single Bi atom on freestanding monolayer 1H-WSe$_{2}$ with an O_Se substitutional defect in the upper face, at the transition state for passing through; r²SCAN+rVV10; deformation energy of the sheet 7.15 eV
one helium atom on defect-free free-standing single-layer hexagonal BN, at the transition state for passing through; r²SCAN+rVV10; sheet deformation energy 1.62 eV; net spin moment 0.00 μ_B